Simulation summary

formula	space group	functional	result
L12 ZrPt3	Pm-3m	PBEsol+SOC	electron-phonon coupling parameter λep 0.06; partial λ of the lowest three phonon branches relative to λ_tot 26 %; SC transition temperature (Tc) 0.00 K; superconducting critical temperature Tc (anisotropic calculation) 0.00 K; electronic specific heat coefficient γ including electron-phonon enhancement 1.2 mJ/(K² mol of formula units); Fermi-level density of states g(EF) summed over spin 0.12 per eV per atom
alpha-MnSO4	-	r2SCAN+U	percent a-axis strain at 1% volumetric strain 0.07; axial strain εb (%) at a volume strain of 1% 0.43; per cent change in c-axis length for a unit-cell volume change of 1 per cent 0.49